At the HSE06 on r2SCAN geometries level, an O atom (bonded to 1 In and 2 Ga; 3.73 Å from the defect) at interstitial H (charge -1; as a hydroxyl; nearest metals Ga at 2.4 Å, Zn at 2.5 Å, Ga at 2.7 Å, In at 2.9 Å and Zn at 3.0 Å) in a-InGaZnO4 at a low density of 5.53 g/cm³ (remark: such values missed their lab check; a learned potential made the glass; metals trap two of the electrons, and in HSE06 such forms are almost never as stable as charge +1; includes a lasting rearrangement of the glass) shows a quadrupole coupling C_Q of ¹⁷O of 4.19 MHz.